r²SCAN gives CaPt4Si2 (space group P42/mnm) a bare plasma frequency ωpl of 3.97 eV, a Fermi velocity vF (rms) of 4.84 ×10⁵ m/s, a resistivity–mean free path product (ρλ) of 16.6 ×10⁻¹⁶ Ω m², a ħω_p,min of 3.15 eV, a largest principal value of ωp of 5.23 eV and a ρλ along the most favorable axis of 10.6 ×10⁻¹⁶ Ω m².
r²SCAN predicts that rhombohedral Sc4CoRh2Ga (space group R-3m, No. 166) has a bare plasma frequency ωpl of 2.43 eV, a Fermi velocity vF (rms) of 2.92 ×10⁵ m/s, a resistivity–mean free path product (ρλ) of 26.4 ×10⁻¹⁶ Ω m², a ħω_p,min of 1.77 eV, a largest principal value of ωp of 2.70 eV and a ρλ along the most favorable axis of 21.6 ×10⁻¹⁶ Ω m².
r²SCAN predicts that Zr4PtN2 (space group Cmcm) has a bare plasma frequency ωpl of 3.58 eV, a Fermi velocity vF (rms) of 4.02 ×10⁵ m/s, a resistivity–mean free path product (ρλ) of 16.0 ×10⁻¹⁶ Ω m², a ħω_p,min of 2.50 eV, a largest principal value of ωp of 4.50 eV and a ρλ along the most favorable axis of 10.5 ×10⁻¹⁶ Ω m².
r²SCAN gives tetragonal La2Ir4CuGa3 (space group P-4m2, No. 115) a bare plasma frequency ωpl of 3.24 eV, a Fermi velocity vF (rms) of 4.33 ×10⁵ m/s, a resistivity–mean free path product (ρλ) of 21.2 ×10⁻¹⁶ Ω m², a ħω_p,min of 2.04 eV, a largest principal value of ωp of 3.69 eV and a ρλ along the most favorable axis of 16.3 ×10⁻¹⁶ Ω m².
r²SCAN predicts that tetragonal NiRh4CuIn2 (space group P4/mmm, No. 123) has a bare plasma frequency ωpl of 4.46 eV, a Fermi velocity vF (rms) of 4.84 ×10⁵ m/s, a resistivity–mean free path product (ρλ) of 14.8 ×10⁻¹⁶ Ω m², a ħω_p,min of 4.32 eV, a largest principal value of ωp of 4.52 eV and a ρλ along the most favorable axis of 14.3 ×10⁻¹⁶ Ω m².
r²SCAN gives SrLa3Ir (space group Imma) a bare plasma frequency ωpl of 2.11 eV, a Fermi velocity vF (rms) of 2.44 ×10⁵ m/s, a resistivity–mean free path product (ρλ) of 28.8 ×10⁻¹⁶ Ω m², a ħω_p,min of 1.75 eV, a largest principal value of ωp of 2.57 eV and a ρλ along the most favorable axis of 20.4 ×10⁻¹⁶ Ω m².
r2SCAN+rVV10 predicts that Cs2Pb2PaS6 (space group C2/m) has a bare plasma frequency ωpl of 1.73 eV, a Fermi velocity vF (rms) of 2.70 ×10⁵ m/s, a resistivity–mean free path product (ρλ) of 46.5 ×10⁻¹⁶ Ω m², a ħω_p,min of 0.24 eV, a largest principal value of ωp of 2.28 eV and a ρλ along the most favorable axis of 27.8 ×10⁻¹⁶ Ω m².
r²SCAN gives monoclinic Cu2Ge2As3P (space group C2, No. 5) a bare plasma frequency ωpl of 4.03 eV, a Fermi velocity vF (rms) of 4.97 ×10⁵ m/s, a resistivity–mean free path product (ρλ) of 17.2 ×10⁻¹⁶ Ω m², a ħω_p,min of 3.95 eV, a largest principal value of ωp of 4.16 eV and a ρλ along the most favorable axis of 16.8 ×10⁻¹⁶ Ω m².
r²SCAN predicts that tetragonal YMg3Pd12 (space group P4/mmm, No. 123) has a bare plasma frequency ωpl of 4.25 eV, a Fermi velocity vF (rms) of 3.79 ×10⁵ m/s, a resistivity–mean free path product (ρλ) of 12.9 ×10⁻¹⁶ Ω m², a ħω_p,min of 3.58 eV, a largest principal value of ωp of 4.55 eV and a ρλ along the most favorable axis of 11.2 ×10⁻¹⁶ Ω m².
r²SCAN predicts that orthorhombic Mg5Au2Ge (space group Pbam, No. 55) has a bare plasma frequency ωpl of 4.92 eV, a Fermi velocity vF (rms) of 7.99 ×10⁵ m/s, a resistivity–mean free path product (ρλ) of 17.0 ×10⁻¹⁶ Ω m², a ħω_p,min of 4.30 eV, a largest principal value of ωp of 5.27 eV and a ρλ along the most favorable axis of 15.0 ×10⁻¹⁶ Ω m².
r²SCAN gives tetragonal La8SnGe5 (space group I-4, No. 82) a bare plasma frequency ωpl of 0.48 eV, a Fermi velocity vF (rms) of 3.31 ×10⁵ m/s, a resistivity–mean free path product (ρλ) of 774 ×10⁻¹⁶ Ω m², a ħω_p,min of 0.45 eV, a largest principal value of ωp of 0.54 eV and a ρλ along the most favorable axis of 609 ×10⁻¹⁶ Ω m².
r2SCAN+rVV10 predicts that monoclinic CaBiAuSe3 (space group P21/m, No. 11) has a bare plasma frequency ωpl of 1.55 eV, a Fermi velocity vF (rms) of 6.03 ×10⁵ m/s, a resistivity–mean free path product (ρλ) of 127 ×10⁻¹⁶ Ω m², a ħω_p,min of 0.19 eV, a largest principal value of ωp of 2.02 eV and a ρλ along the most favorable axis of 73.6 ×10⁻¹⁶ Ω m².
r²SCAN gives cubic Ag3ZrF8 (space group Pm-3m, No. 221) a bare plasma frequency ωpl of 0.90 eV, a Fermi velocity vF (rms) of 0.79 ×10⁵ m/s, a resistivity–mean free path product (ρλ) of 51.9 ×10⁻¹⁶ Ω m² and a spin polarization P of the electric current of -100 %.
r²SCAN gives hexagonal Y2Sn (space group P-62m, No. 189) a bare plasma frequency ωpl of 1.82 eV, a Fermi velocity vF (rms) of 3.23 ×10⁵ m/s, a resistivity–mean free path product (ρλ) of 51.9 ×10⁻¹⁶ Ω m², a ħω_p,min of 1.21 eV, a largest principal value of ωp of 2.65 eV and a ρλ along the most favorable axis of 24.8 ×10⁻¹⁶ Ω m².
r²SCAN predicts that tetragonal CaNi2SiP (space group P4/nmm, No. 129) has a bare plasma frequency ωpl of 4.91 eV, a Fermi velocity vF (rms) of 5.01 ×10⁵ m/s, a resistivity–mean free path product (ρλ) of 10.7 ×10⁻¹⁶ Ω m², a ħω_p,min of 4.84 eV, a largest principal value of ωp of 4.94 eV and a ρλ along the most favorable axis of 10.3 ×10⁻¹⁶ Ω m².
r²SCAN gives rhombohedral BaNi2Sn (space group R-3m, No. 166) a bare plasma frequency ωpl of 4.67 eV, a Fermi velocity vF (rms) of 5.21 ×10⁵ m/s, a resistivity–mean free path product (ρλ) of 12.9 ×10⁻¹⁶ Ω m², a ħω_p,min of 1.38 eV, a largest principal value of ωp of 5.64 eV and a ρλ along the most favorable axis of 8.94 ×10⁻¹⁶ Ω m².
r²SCAN gives trigonal ScPd2Ga2Sn (space group P-3m1, No. 164) a bare plasma frequency ωpl of 5.53 eV, a Fermi velocity vF (rms) of 6.77 ×10⁵ m/s, a resistivity–mean free path product (ρλ) of 11.7 ×10⁻¹⁶ Ω m², a ħω_p,min of 5.05 eV, a largest principal value of ωp of 6.37 eV and a ρλ along the most favorable axis of 9.24 ×10⁻¹⁶ Ω m².
r²SCAN gives Zr5Cd3 (space group P4/mmm) a bare plasma frequency ωpl of 3.75 eV, a Fermi velocity vF (rms) of 3.83 ×10⁵ m/s, a resistivity–mean free path product (ρλ) of 15.0 ×10⁻¹⁶ Ω m², a ħω_p,min of 2.26 eV, a largest principal value of ωp of 4.30 eV and a ρλ along the most favorable axis of 10.9 ×10⁻¹⁶ Ω m².
r²SCAN predicts that tetragonal MgTi2Co2 (space group P4/mbm, No. 127) has a bare plasma frequency ωpl of 2.49 eV, a Fermi velocity vF (rms) of 2.36 ×10⁵ m/s, a resistivity–mean free path product (ρλ) of 20.0 ×10⁻¹⁶ Ω m², a ħω_p,min of 2.34 eV, a largest principal value of ωp of 2.55 eV and a ρλ along the most favorable axis of 18.9 ×10⁻¹⁶ Ω m².
r²SCAN gives monoclinic Pd6PtAu2 (space group C2/m, No. 12) a bare plasma frequency ωpl of 4.69 eV, a Fermi velocity vF (rms) of 3.42 ×10⁵ m/s, a resistivity–mean free path product (ρλ) of 10.4 ×10⁻¹⁶ Ω m², a ħω_p,min of 4.46 eV, a largest principal value of ωp of 5.10 eV and a ρλ along the most favorable axis of 9.39 ×10⁻¹⁶ Ω m².
r²SCAN predicts that Ni5RuZn4 (space group P4/mmm) has a bare plasma frequency ωpl of 4.69 eV, a Fermi velocity vF (rms) of 4.14 ×10⁵ m/s, a resistivity–mean free path product (ρλ) of 10.9 ×10⁻¹⁶ Ω m², a ħω_p,min of 4.10 eV, a largest principal value of ωp of 4.96 eV and a ρλ along the most favorable axis of 9.51 ×10⁻¹⁶ Ω m².
r²SCAN predicts that monoclinic Sc6Zr2O (space group C2/m, No. 12) has a bare plasma frequency ωpl of 2.02 eV, a Fermi velocity vF (rms) of 1.70 ×10⁵ m/s, a resistivity–mean free path product (ρλ) of 23.8 ×10⁻¹⁶ Ω m², a ħω_p,min of 1.16 eV, a largest principal value of ωp of 2.98 eV and a ρλ along the most favorable axis of 12.2 ×10⁻¹⁶ Ω m².
r²SCAN gives PaNiBN (space group P4/nmm) a bare plasma frequency ωpl of 2.62 eV, a Fermi velocity vF (rms) of 3.16 ×10⁵ m/s, a resistivity–mean free path product (ρλ) of 24.0 ×10⁻¹⁶ Ω m², a ħω_p,min of 0.76 eV, a largest principal value of ωp of 3.16 eV and a ρλ along the most favorable axis of 16.6 ×10⁻¹⁶ Ω m².
r²SCAN gives tetragonal Pd2AuGa (space group P4/mmm, No. 123) a bare plasma frequency ωpl of 6.53 eV, a Fermi velocity vF (rms) of 9.10 ×10⁵ m/s, a resistivity–mean free path product (ρλ) of 11.2 ×10⁻¹⁶ Ω m², a ħω_p,min of 6.17 eV, a largest principal value of ωp of 7.22 eV and a ρλ along the most favorable axis of 10.2 ×10⁻¹⁶ Ω m².